At the r²SCAN with semicore states level, an O atom (bonded to 4 In at 2.13 to 2.26 Å) in amorphous In-Ga oxide (In:Ga = 2:1) (defect-free, quenched sample 5) (remark: such values missed their lab check; a learned potential made the glass) shows a quadrupole coupling C_Q of ¹⁷O of 2.04 MHz.
According to rev-vdW-DF2, the reaction Zr(CH3O)(MeCp)* → Zr(MeCp)* + CH3O* on Al-terminated D023-ZrAl3(110) (remark: this method missed its lab check) has an activation barrier from the adsorbed reactant of 0.82 eV.
At the rev-vdW-DF2 level, the band of the Si-O stretch of OH bonded to Si (mixed with the bend of OH bonded to Si; motion of the slab's own bonds; the lower in wavenumber of 2 such; 2 modes per cell) at the reacting site before the step O-SiMe3* + SiH2Cl2 → O-SiH2Cl* + SiMe3Cl (earlier: SiMe3(NMe2) binds at O-H and loses NMe2 as HNMe2) on α-cristobalite SiO<sub>2</sub>(101) surface with 4.9 single silanol groups per nm² (A<sub>cell</sub> = 1.6 nm²) shows a mean length of the stretching bonds of 1.645 Å.
At the PBE0-D3(BJ) on r²SCAN+rVV10 geometries level, the reaction Si-O + H2 → Si-H + H-O of one molecule with one Si-O bond in SiOₓ (amorphous, x = 1.5, cell formula Si<sub>44</sub>O<sub>66</sub>) (one selected typical bond of 1.62 Å, first shell of 3 O and 1 Si around the attacked Si and 2 Si around the departing O, whose bond angle is 148°) (remark: the glass is a bond-switching model) shows a computed gap of the cell at Γ (before the molecule comes) of 5.01 eV, a computed gap of the cell at Γ (with the molecule beside it, before it reacts) of 5.00 eV, a computed gap of the cell at Γ (at the transition state) of 4.97 eV and a computed gap of the cell at Γ (in the product) of 4.86 eV.
At the r²SCAN on HSE06 geometries level, the Mn<sub>Ga</sub>-V<sub>N</sub> complex in GaN (gallium(III) nitride) (charge -1, spin 2, about C1 symmetry, nucleus: Ga with 3 N at 1.96 to 2.00 Å, 2.82 Å from the atom with the most spin) (remark: may be spin-contaminated) shows a net spin on the atom (in its Voronoi cell) of -0.032 electrons.
At the ωB97M-V//r²SCAN+rVV10 level, the etch reaction SnF4(s) + PEt3(g) → SnF4(PEt3)(g) of bulk SnF4 (space group I4/mmm) (remark: only r2SCAN+rVV10 has a lab check's verdict) shows an overall reaction energy per atom removed of 0.42 eV.
According to r2SCAN meta-GGA, a Ga atom (bonded to 4 O; 3.10 Å from the defect) at an O vacancy (charge +2; the missing O was bonded to 3 Ga; nearest metals Ga at 1.9 Å, Ga at 2.1 Å, Ga at 2.4 Å, Ga at 3.1 Å and In at 3.3 Å) in a-In-Ga-O (cation ratio In:Ga = 1:2) (remark: such values missed their lab check; a learned potential made the glass) has a quadrupole coupling C_Q of ⁷¹Ga of 11.1 MHz and a field-gradient asymmetry η of 0.54.
According to rev-vdW-DF2, an ordered monolayer of the carboxylic acid C13H26O2 (R-COOH → RCOO* + ½ H2, R = dodecyl) on (0001) face of bare rhenium (areal density 3.81 nm⁻², 1-molecule supercell) (remark: this kind of calculation missed its lab check; such tilts were far too large) has a tilt of the tails from the surface normal of 50 degrees.
According to binary-encounter-Bethe (BEB) theory on Hartree-Fock orbitals with an ωB97M-V threshold, gaseous CoCp(thf) (name: (cyclopentadienyl)(tetrahydrofuran)cobalt) (remark: not checked against measurements) has an electron-impact ionization rate coefficient (Maxwellian electrons, kT = 2 eV) of 1.7e-15 m³/s, an electron-impact ionization rate coefficient (Maxwellian electrons, kT = 3 eV) of 8.2e-15 m³/s, an electron-impact ionization rate coefficient (Maxwellian electrons, kT = 5 eV) of 3.9e-14 m³/s and an electron-impact ionization rate coefficient (Maxwellian electrons, kT = 10 eV) of 1.8e-13 m³/s.
According to HISS + transition-state theory with a kT/h prefactor, a Si dangling bond (backed by two O and one Si) near the interface of SiO2 on Si(001) (model 2) (0.9 Å into the amorphous SiO2 from interface 1, total charge 0, reaction: Si-Cl + H2O → Si-OH + HCl) (remark: one path at one site in one model; not checked against measurements) has a log10 of the zero-point-corrected forward rate per second (at 125 °C) of -5.9, a log10 of the zero-point-corrected forward rate per second (at 400 °C) of 2.0, a log10 of the zero-point-corrected reverse rate per second (at 125 °C) of -10.2 and a log10 of the zero-point-corrected reverse rate per second (at 400 °C) of -0.5.
At the HSE06 hybrid DFT level, the Mg<sub>Si</sub>-Sc<sub>Si</sub> complex in 4H-silicon carbide (4H polytype, charge +1, spin 2, on the hexagonal site of Si and the quasi-cubic site of Si, about Cs symmetry, nucleus: Mg with 4 C at 2.09 to 2.15 Å, part of the defect, 5.08 Å from the atom with the most spin) (remark: the ground state is unsure; the isotropic part lacks core polarization) shows an isotropic ²⁵Mg hyperfine coupling a of 7.60 MHz and an axial ²⁵Mg hyperfine coupling b (A∥ = a + 2b) of 0.28 MHz.
According to HSE06 hybrid DFT, magnesium on the hafnium site near the interface of a-HfO<sub>2</sub> on a-InGaZn<sub>4</sub>O<sub>7</sub> (at a depth of 0.7 Å in amorphous HfO<sub>2</sub> from interface 1, 5-fold coordinated by O) (remark: one site in one model) has a net spin moment (charge state 0) of 0.00 μB, a length of the Mg atom's shortest bond, to O (charge state 0) of 1.941 Å and an intrinsic atomic orbital (IAO) charge of the Mg atom (charge state 0) of 1.61 e.
At the r²SCAN+rVV10 with HSE06 band edges level, the point defect Pd<sub>i</sub> in orthorhombic antimony triselenide (remark: a lower state may be missing) shows a zero phonon line (hole capture at charge -2) of 0.76 eV, a relaxation energy (hole capture at charge -2) of 0.20 eV, a mean phonon energy (hole capture at charge -2) of 14 meV, a lower bound on the Huang Rhys factor (hole capture at charge -2) of 14.2, a classical barrier to nonradiative capture (hole capture at charge -2) of 0.39 eV and an emission width at 300 K (hole capture at charge -2) of 0.24 eV.
According to HSE06 hybrid DFT, Nb on W's site next to interstitial H in 2H-WSe2 (space group P63/mmc) (2H polytype, at the measured lattice, charge 0, C2v symmetry, local vibrational mode: the highest of 4) has a harmonic wavenumber of 1412 cm-1.
At the CCSD(T)//ωB97X-D3(BJ) level, the gas-phase protolysis Rh(CH2CHCHCH2)Cp + CH<sub>3</sub>OH → Rh(CH<sub>2</sub>CHCHCH<sub>2</sub>)(CH<sub>3</sub>O) + CpH (remark: the same calculation in ωB97M-V missed its lab check on transition metals' reaction enthalpies) shows a reaction enthalpy at 298 K of 187.9 kJ/mol.
At the DD-PBE0 on HSE06 geometries level, the Se<sub>As</sub>-V<sub>Ga</sub> complex in GaAs (gallium(III) arsenide) (charge -1, spin 1/2, about Cs symmetry, nucleus: As with 3 Ga at 2.43 to 2.47 Å, with the most spin, mean of 2 alike) (remark: probably depends on the cell's size) shows a quadrupole coupling eQVzz/h of ⁷⁵As of 38.2 MHz and a net spin on the atom (in its Voronoi cell) of 0.226 electrons.
According to a mean-field microkinetic model on optB88-vdW//rev-vdW-DF2 (worse than guessing on published processes), thermal ALD of ZrSi2 on Si-terminated ZrSi2(021) (axes c < a < b) from Zr(N(CH3)2)4, then SiH4, then H2 (doses: 10 Pa for 2 s then 100 Pa for 10 s then 100 Pa for 10 s, with 5 s purges) (remark: this model missed its lab check; growth from the precursor alone may be false; the model has no sink for the precursor's carbon, so any that stays limits growth; self-limited growth, with solid C favoured; the amount may depend on the film's assumed reach; the precursor alone deposits more if its residues can form a compound; growth that counts as self-limited may still rise with the dose) has a net Si growth per cycle (400 °C) of 24 atoms/nm² and a net Zr growth per cycle (400 °C) of 12 atoms/nm².
According to r²SCAN+rVV10//rev-vdW-DF2, SiH<sub>2</sub>Cl<sub>2</sub>* → SiHCl<sub>2</sub>* + H* on Si-terminated C54-TiSi<sub>2</sub>(111) with 5.9 I/nm² preadsorbed (lateral cell area: 1.36 nm²) (remark: the same calculation in rev-vdW-DF2 missed its lab check on clean surfaces' barriers; the layer has a lower arrangement that the search missed; the surface itself rearranges; counts from the reactant's rearranged layer; the top may be too high, as its layer is in a higher form than the reactant's) has an energy of the transition state relative to the gas-phase reactant of 0.70 eV.
At the r²SCAN+rVV10 on rev-vdW-DF2 geometries level, an ordered monolayer of the phosphonic acid C12H27O3P (R-PO(OH)2 → RPO3H* + ½ H2, R = dodecyl) on bare Ni(111) (4.81 molecules per nm², 1 per cell) (remark: not checked against measurements) shows a reaction energy per molecule (from the uncoated surface and the gas, negative if favourable) of -2.79 eV and a work function of the uncoated surface of 5.02 eV.
At the TASK level, oxygen vacancy with 2 incorporated hydrogen atoms near the interface of amorphous HfO<sub>2</sub> on amorphous SiO<sub>2</sub> (1.5 Å into the a-SiO<sub>2</sub> from interface 1) (remark: one site in one model; the passivant doesn't stay bonded at the defect; includes a wider rearrangement of the stack; an unsure charge correction; its depth differs with its charge; the same calculation in HSE06 missed its lab check) shows a transition level above valence band of amorphous HfO2 (+4/+2) of 1.68 eV.
At the LAK on r²SCAN geometries level, an O atom (bonded to 3 In and 1 Zn; 3.97 Å from the defect) at an O vacancy holding one H (charge -1; as H on metal; the missing O was bonded to 3 In; nearest metals In at 1.7 Å, In at 1.9 Å, In at 2.2 Å, In at 3.3 Å and In at 3.7 Å) in a-In-Zn-O (cation ratio In:Zn = 2:1) (remark: such values missed their lab check; a learned potential made the glass; it may ionize in a larger cell; metals trap two of the electrons, and in HSE06 such forms are almost never as stable as charge +1; the sign means little, as η is near 1) shows a quadrupole coupling C_Q of ¹⁷O of -3.27 MHz.
At the optB88-vdW//rev-vdW-DF2 level, the reaction Ir(CH2CHCHCH2)(Cp)* → Ir(Cp)* + CH2CHCHCH2* on Ir(211) precovered with 7.7 NH per nm² (lateral cell area: 1.82 nm²) (remark: the same calculation in rev-vdW-DF2 missed its lab check on clean surfaces' barriers; the barrier may be too high, as the path starts above the reactants' lowest state) shows an activation barrier from the adsorbed reactant of 0.29 eV and an energy of the transition state less that on the clean surface, both relative to the gas of 2.44 eV.
At the r²SCAN+rVV10 level, one Sn adatom on a single-layer h-BN sheet shows a distance to the nearest B atom (at the easiest hop's saddle) of 3.15 Å, a height above the clean surface's outermost atom (at the easiest hop's saddle) of 3.01 Å, a Bader charge (at the easiest hop's saddle) of 0.02 e and a magnitude of its Hirshfeld spin moment (at the easiest hop's saddle) of 1.78 μB.
At the r2SCAN meta-GGA level, Be diffusing by the vacancy mechanism in Ta<sub>2</sub>N (ditantalum nitride) (space group #162) (replacing tantalum, with a tantalum-site vacancy as its partner) shows a Bader charge of Be (at the transition state) of 1.28 e, a magnetic moment of Be (at the transition state) of 0 μB, a relaxation volume (at the transition state) of -2.5 Å³ and a shortest Be-N distance (at the transition state) of 1.69 Å.